Calculated properties

| Formula | Space group | Functional | Remark | Result |
|---|---|---|---|---|
| KTlF<sub>4</sub> | P3<sub>1</sub>21 | HSE06 | - | computed band gap 4.58 eV |
| cubic antiperovskite Ca<sub>3</sub>PN | - | r2SCAN+rVV10 | - | computed band gap 1.10 eV |
| MgCd<sub>2</sub>S<sub>3</sub> | P-3m1 | r2SCAN+rVV10 | - | energy above competing phases 40 meV/atom |
| Mn15Ni8Si6 | Fm-3m | r2SCAN+rVV10 | the magnetic order is undecided | magnetic moment 1.65 μB/atom |
| Li<sub>3</sub>CuS<sub>2</sub> | P-4m2 | PBE | - | magnetic moment 0.00 μB/atom |
| Cu2CoBr4 | I-42m | r2SCAN+U+rVV10 | - | computed band gap 1.46 eV |
| CuSi<sub>2</sub>N<sub>3</sub> | Cmc2<sub>1</sub> | r²SCAN | - | formation energy -0.86 eV/atom |
| CsSbTeSe | Pm | r2SCAN+rVV10 | - | formation energy -0.70 eV/atom |